First-principles data

ordered Hf0.5Zr0.5O2 in Cmmm, no. 65, interstitial Si | r²SCAN with HSE06 band edges (remark: a lower state may be missing; such peaks were too low in GaN) | emission maximum assuming radiative hole capture by a center of charge -2: 3.12 eV
CH2CHCCH* + O* → CHCHCCH* + OH* on Ir(211) | r²SCAN+rVV10//rev-vdW-DF2 (remark: the same calculation in rev-vdW-DF2 missed its lab check) | E_act vs. separately adsorbed reactants: 1.71 eV
low-density non-crystalline InGaZnO4 (mass density 4.75 g/cm³), Zn atom (bonded to 4 O at 1.89 to 2.05 Å) (the higher in coupling of 2 such), quenched structure 5, no defects | LAK on r²SCAN geometries (remark: such values missed their lab check; a learned potential made the glass) | ⁶⁷Zn quadrupolar coupling constant C_Q: 23.8 MHz
bare RuAl(110) surface, surface Ru atom (bonded to 6 Al and 4 Ru, and to S and O of the adsorbate; 0.1 Å above the adsorbate-free surface's top heavy atom) beside reacted SOCl2 (split into OS (on Al and Ru) and 2 × Cl (on Al and Ru)), surface concentration Γ = 1.00 nm⁻² | r²SCAN ΔSCF on r²SCAN+rVV10 geometries (remark: its lab check passed, but had no case like this; its calibration, in a metal, may not carry over; other products may be lower) | ruthenium 3d5/2 electron binding energy below the Fermi level after calibration against a single experimental peak: 279.05 eV
lithium gold germanide Li2AuGe in F-43m, no. 216, at the r2SCAN equilibrium geometry | r²SCAN + spin-orbit coupling | ballistic-limit conductance per cross-sectional area, current crossing the (001) plane: 0.651 ×10¹⁵ S/m² | ballistic-limit conductance per cross-sectional area, current crossing the (110) plane: 0.659 ×10¹⁵ S/m² | ballistic-limit conductance per cross-sectional area, current crossing the (111) plane: 0.677 ×10¹⁵ S/m²
monoclinic ZrO2 in P21/c, Al on Zr's site next to a vacancy of O, in its lowest form at each charge | hybrid DFT (HSE06) (remark: not checked against measurements) | lowest principal value of the elastic dipole tensor for q = +1, EF = E_VBM (positive = expansive): -12.8 eV | intermediate principal double-force moment of the defect (elastic dipole, positive = expansive), charge +1, Fermi level at the top of the valence band: -5.8 eV | P1 in the +1 charge state for EF = Ev (elastic dipole principal values ordered P1 ≥ P2 ≥ P3, positive for dilatation of the crystal): 1.4 eV
Si(100)-(2×1), with one H on each dimer atom, etch step (*Si)2(*SiH)SiH + HF(g) + H2O(g) → (*Si)2SiHF + *SiH2 + H2O(g) (HF breaking the Si-Si dimer bond, with H2O as the proton's relay), 1.18 nm² cell | transition-state theory on HSE06-D3(BJ)//r²SCAN+rVV10 (remark: r2SCAN+rVV10 missed its lab check on barriers) | log10 of the first-order rate constant in s⁻¹ for reaction of the adsorbed reactant at 25 °C: -9.9 | log10 of the first-order rate constant in s⁻¹ for reaction of the adsorbed reactant at 250 °C: -1.1 | log10 of the first-order rate constant in s⁻¹ for reaction of the adsorbed reactant at 600 °C: 3.5
(001)-oriented polar orthorhombic Hf0.5Zr0.5O2 (space group Pca2_1) between short-circuited zirconium-terminated ZrB2(0001) electrodes, idealized single-domain stack with sharp interfaces, ordered alloy film of 8 cation planes, its in-plane lattice imposed on ZrB2 (AlB2 prototype), polarization taken as the change from cubic fluorite | r²SCAN+rVV10 (remark: not checked against measurements; the film became distorted at an interface) | internal electric field along the film normal (positive along the polarization): -2.4 MV/cm
β-Si3N4(0001) with 6.0 NH2 and 6.0 NH per nm², band of the scissor of NH2 bonded to Si (one mode per cell) at the reacting site after the step N-H* + SiMe3Cl → N-SiMe2Cl* + CH4, 1.5 nm² cell | DFT (PBEsol) (remark: not checked against measurements; the product may have lower forms) | surface-normal component of the infrared intensity per cell: 15 km/mol
atomic boron occupying a subsurface interstice of cobalt/silicon-terminated CoSi(100), 1.3 B/nm², most stable site at depth ≤ 2.15 Å | rev-vdW-DF2 (remark: this method missed its lab check on pure metals; a host atom moved far off its site; metastable, as a structure with a displaced host atom lies lower; reference state: run without spin, though it may be magnetic) | energy relative to adsorbed B: 0.40 eV
rutile modification of TiO2, (100) film at -2% biaxial strain, space group Pnnm, the ideal rutile cell's axes, single domain at 0 K and fixed strain | DFT (LDA) (remark: the same calculation in r2SCAN+rVV10 missed its lab check; undoped rutile TiO2 comes out much too soft) | large-signal εr (E ⊥ film plane, ±1 MV/cm): 160 | induced polarization along the film normal at E = 1 MV/cm: 14.04 μC/cm² | energy-storage density W at 1 MV/cm normal to the film: 6.62 J/cm³
bare TiN(100) surface, surface Ti atom (bonded to 5 N, and to 2 C of the adsorbate; 0.1 Å below the adsorbate-free surface's top heavy atom) beside intact adsorbed C2H4, surface concentration Γ = 0.86 nm⁻² | r²SCAN on r²SCAN+rVV10 geometries | atoms-in-molecules (AIM) charge on Ti in the ground state: 1.81 e | final-state Bader charge of Ti, including the core-hole charge: 1.44 e
zinc blende gallium monoarsenide in F-43m, no. 216, P-for-As substitution, zero net charge | r²SCAN + T-matrix and Boltzmann transport (remark: this method missed its lab check) | κph (T = 300 K, n_def = 1 × 10¹⁷ cm⁻³): 42.6 W/m·K | κ_lat(300 K) at a defect concentration of 1×10¹⁸ cm⁻³: 42.5 W/m·K | κph (T = 300 K, n_def = 1 × 10¹⁹ cm⁻³): 41.9 W/m·K | lattice thermal conductivity (LTC) with 1 × 10^20 defects/cm^3 at T = 300 K: 37.3 W/m·K | 300 K lattice thermal conductivity at a defect density of 1E21 cm-3: 23.2 W/m·K
Si0.5Ge0.5(100)(2×1) with two H per dimer (one on each atom), etch step (*Ge)(*GeH)(*Si)Si(OH) + H2O(g) → (*GeH)(*Si)Si(OH)2 + *GeH (H2O breaking the Si-Ge back bond), reactant geometry at Si: r(Si–O) = 1.66, r(Si–Si) = 2.36, r(Si–Ge) = 2.40 and 2.47 Å, scissile bond 2.40 Å, A_cell = 1.22 nm² | rev-vdW-DF2//r²SCAN+rVV10 (remark: not checked against measurements; one random arrangement of the alloy) | adsorption energy E_ads before reaction (negative = exothermic): -0.48 eV | energy of reaction (infinitely separated reactants to product): -0.09 eV | ΔEr for the best of the sites examined (separated reactants to product): -0.14 eV
an extra Li atom in hydrogenated amorphous silicon carbonitride (SiCN:H) with 21% H, mean over cells' lowest sites | DD-PBE0 on r²SCAN geometries (remark: not checked against measurements; the glass is a bond-switching model; the guest binds to a flaw of the glass in some cells; charge or spin leaves the guest in some cells) | transition level ε(+/0) measured from the VBM: 2.44 eV
amorphous Al2O3 film surface with an areal OH density of 7.2/nm², reaction [C5H7O2]* + Ru(EtCp)2 → EtCp* + [C5H7O2]Ru(EtCp)* (Ru(EtCp)2 = bis(ethylcyclopentadienyl)ruthenium) at a full inhibitor layer of acetylacetone (enol) (bound by Hacac + OH* → C5H7O2* + H2O; 3.6 per nm²), 1.11 nm² slab cell, gas phase at 10 Pa | transition-state theory on rev-vdW-DF2//r²SCAN+rVV10 (remark: not checked against measurements; a surface atom is drawn up, over an unknown barrier; from a constrained structure, not a true saddle; one patch of a glass that a learned potential made; the slab has a lower form; with estimated vibrations) | base-10 logarithm of the reactive sticking coefficient, 250 °C: -40.4
4H-carborundum, Si–Cl defect pair (Si_C–Cl_C), 4H polytype, charge +3, C1 symmetry, atom: the defect's Si, with 4 Si as neighbours | DFT (r2SCAN) | largest wavenumber from the one-atom partial Hessian (rest of the lattice frozen): 557 cm^-1 | middle principal Einstein frequency of the atom with the rest of the lattice held fixed: 539 cm^-1 | Einstein wavenumber along the softest principal axis (all other atoms fixed): 464 cm^-1
the reaction cyclo[C(CCH2)CHCH(O)CHCH]* → cyclo[C(CCH)CHCH(O)CHCH]* + H* on Ru(10-11) | RPBE//rev-vdW-DF2 (remark: not checked against measurements) | ΔE of reaction with adsorbates at infinite separation: -0.29 eV
bare W(110), reaction FC6H4NH2 → C6H5FN* + H* (by N-H scission), 1.13 nm² cell, gas at 10 Pa | transition-state theory on optB88-vdW//r²SCAN+rVV10 (remark: r2SCAN+rVV10 missed its lab check on sticking probabilities) | activation energy for reaction out of the adsorbed state from the Arrhenius equation at 250 °C: 0.75 eV | log10 k_fwd (k_fwd in s⁻¹, adsorbed reactant) at 250 °C: 6.2 | log10 kr (reverse reaction, kr in s⁻¹) at 250 °C: 2.8 | base-10 logarithm of the reactive sticking coefficient, 250 °C: 0.0
gas-phase ion-pair formation e⁻ + FeCpCl(CO)2 → FeCl(CO)2⁺ + Cp⁻ + e⁻ | ωB97M-V//ωB97X-D3(BJ) (remark: not checked against measurements) | thermochemical threshold at 0 K: 8.54 eV
amorphous SiO2 with 4.1 Si-CH3 per nm², surface Si atom (bonded to 3 O, and to O of the adsorbate; 2.1 Å below the adsorbate-free surface's top heavy atom) beside reacted CO2 (turned into C2H3O2 (with CH3 from the slab, on Si)), coverage 0.69 per nm² | PBEsol ΔSCF on r²SCAN+rVV10 geometries (remark: its lab check passed, but had no case like this; one small patch, and a learned potential made the glass; other products may be lower) | EB(Si 2p3/2) (adsorbate-free surface E_vac = 0, calibrated to one experimental line): 107.67 eV | XPS chemical shift of Si 2p3/2 from the substrate component: -0.17 eV
gas-phase dissociation Ru(acac)(cod) → Ru(cod) + acac, acac: acetylacetonato, cod: 1,5-cyclooctadiene | B2GP-PLYP-D3(BJ)//ωB97X-D3(BJ) (remark: not checked against measurements) | 0 K bond dissociation energy: 4.18 eV
aqueous cleavage of the Si-H bond of SiH(SiH3)2-H (a cluster model of silicon) by HF with acetic acid, reactants plus 3 explicit H2O, preformed etchant complex conc. 1 M, associative mechanism | ωB97M-V/SMD//B3LYP-D4 (remark: this method missed its lab check) | gas-phase ΔEel part of the activation Gibbs energy at 25 °C: 88.5 kJ/mol | implicit solvation contribution to the free energy barrier at 25 °C: -64.4 kJ/mol | contribution of the zero-point energy change to the free energy of activation at 25 °C: 5.5 kJ/mol | thermal enthalpy part of the Gibbs energy barrier at 25 °C: 0.5 kJ/mol | entropic barrier −TΔS‡ at 25 °C: 53.9 kJ/mol
single O-for-Ti substitution 1.3 Å under the Al-terminated (110) face of γ-phase TiAl, oxygen sits off-site in the relaxed structure, indices in the four-atom cell basis | r²SCAN+rVV10 on rescaled rev-vdW-DF2 geometries (remark: the same calculation in rev-vdW-DF2 missed its lab check on pure metals; the slab may have a lower magnetic state) | substitution energy ΔE_sub (O reservoir: H2O gas minus H2, Ti reservoir: solid Ti): -0.36 eV | energy of segregation from the corresponding site 4.2 Å deep to this site (negative if favorable): -0.56 eV
gaseous MoO(OEt)⁻, triplet, anion of: ethoxooxomolybdenum | ωB97X-D3(BJ) | net atomic charge of molybdenum in the Hirshfeld scheme: -0.09 e | Hirshfeld charge on the terminal O atom bonded to the central Mo: -0.52 e | net Hirshfeld charge on the ethoxide ligand: -0.39 e | Hirshfeld spin population on the Mo atom: 2.00 | Hirshfeld Nα − Nβ for the terminal O on the central Mo: -0.04 | Hirshfeld ρ_spin(OEt): 0.03
CH3CHCHCH2 adsorbed on Rh(211) | RPBE//rev-vdW-DF2 (remark: the same calculation in rev-vdW-DF2 missed its lab check) | formation energy relative to CH4(g) and H2(g): 3.12 eV
a 4-atom Ag cluster on graphene, lowest form found, unreacted with the surface | DFT (PBEsol) (remark: the same calculation in r2SCAN+rVV10 missed its lab check; a cluster changed between flat and heaped in this method; the flat form may be barely stable, or a saddle) | binding energy per atom relative to isolated adatoms (positive = bound): 1.35 eV | E_(N−1) + E1 − EN (adsorbed clusters and isolated adatom): 1.96 eV | excess energy per atom relative to the bulk metal: 1.63 eV | average energy per atom needed to remove all atoms of the cluster from the surface to vacuum as free atoms: 1.46 eV | reaction energy for dissociation into adsorbed fragments of 2 and 2 atoms: 1.20 eV
HfO2 (polar orthorhombic, No. 29) doped with Y and Nb on 6.25% and 6.25% of the cation sites respectively, one Hf28Y2Nb2O64 quasi-random supercell as a single-domain (001) film, equibiaxial strain of +2%, Voigt axes set with 1 on the long axis and 3 on the polarization vector counted from the fluorite structure | DFT (r2SCAN) (remark: not checked against measurements) | piezoelectric tensor component e33: -2.26 C/m² | piezoelectric tensor component e31: -4.07 C/m² | piezoelectric tensor component e32: -2.21 C/m² | piezoelectric tensor component e15: -0.77 C/m² | piezoelectric tensor component e24: 0.38 C/m²
the gas-phase dissociation Fe(C4H6)(CO)⁻ → Fe(CO)⁻ + 1,3-C4H6, ligand: butadiene | ωB97M-V//ωB97X-D3(BJ) (remark: not checked against measurements; the double hybrid and the other functionals disagree; spin-contaminated) | energy change on dissociation at 0 K: 2.13 eV
aqueous conversion of Hf(OH)4(H2O)2, HCO3⁻ and H⁺ into Hf(CO3)(OH)2(H2O)3 plus H2O, ligand, in any protonation state: carbonate | r²SCAN-D4/SMD//B3LYP-D4 with no outer waters and a literature proton hydration energy (remark: not checked against measurements, and ωB97M-V/SMD's mean absolute error on binding constants is 8.1 log units) | common logarithm of the reaction equilibrium constant at 25 °C: 11.0
tetragonal hafnium(IV) oxide, interstitial Ti | DFT (r2SCAN) (remark: the spin is unsure; a lower state may be missing) | unpaired electron count at charge +4: 0.0 | unpaired electron count at charge +3: 1 | unpaired electron count at charge +2: 2 | unpaired electron count at charge +1: 1 | unpaired electron count at charge 0: 0.0 | μ_Ti in the PAW sphere at defect charge state q = +3: 0.69 μB
SnS monolayer (SnS structure type), at +4% biaxial strain, uniform polarization reversal at fixed lattice, s is the path length over all atoms | r²SCAN+rVV10 (remark: not checked against measurements) | energy at reaction coordinate s = 0.2 Å with respect to the initial structure: 47.1 meV per 4-atom cell | energy at reaction coordinate s = 0.4 Å with respect to the initial structure: 122.0 meV per 4-atom cell | energy at reaction coordinate s = 0.61 Å with respect to the initial structure: 155.5 meV per 4-atom cell | energy at reaction coordinate s = 0.84 Å with respect to the initial structure: 128.4 meV per 4-atom cell | energy at reaction coordinate s = 1.07 Å with respect to the initial structure: 98.3 meV per 4-atom cell